Computed values

DLPNO-CCSD(T)/CBS//B3LYP-D4 plus ωB97M-V/SMD solvation predicts that the aqueous reaction H3PO4 + Hf(OH)3(NHHfF3) → P(O)(OH)2(OHfF3) + Hf(OH)3(NH2) (undissociated molecules at 1 mol/L in pure water, no explicit solvent) (remark: checked against only a few measurements) has a free-energy change ΔG from reactants to products at 25 °C of -66.2 kJ/mol.